Computed values

Formula, System, Functional, Remark, "Log10 of the backward rate constant in s⁻¹ (300 °C, per site at unit coverages)"
reaction Mo((CH3)3CN)2Cl2* + AlH3* → Mo((CH3)3CN)2Cl* + AlH3Cl* on Mo(110), -, harmonic transition-state theory on RPBE//rev-vdW-DF2, "a bond is so stretched that an adsorbate may be little more than its pieces; a lower path, on which other bonds change too, may exist; a lower minimum than the products' lies just after the saddle; the barrier may be far too high, as the path may not begin at the reactant's lowest pose", 3.0
reaction Rh(MeCp)(chd)* + O* → Rh(cyclo[C(CH2)CHCHCHCH])(chd)* + OH* on Rh(211), "chd: 1,3-cyclohexadiene", harmonic transition-state theory on r²SCAN+rVV10//rev-vdW-DF2, the same calculation in rev-vdW-DF2 missed its lab check on barriers; a bond is so stretched that an adsorbate may be little more than its pieces; the slab's lower magnetic state isn't used, -11.0